Computed values

Compound  Space group  System  Method  Phonon thermal conductivity κ_ph in the direction where it is highest, from the Boltzmann equation with r2SCAN at 600 K [W/mK]  Isotopically pure average lattice thermal conductivity at 600 K (r2SCAN, BTE) [W/mK]  Four-phonon contribution to the total scattering rate of heat-carrying phonons at 600 K (BTE, r2SCAN) [%]  Mean free path above which phonons carry half of the heat at 600 K (Boltzmann transport, r²SCAN) [nm]
NbO(PO4)  No. 44  temperature: 600  r2SCAN  5.14  4.64  26  5.3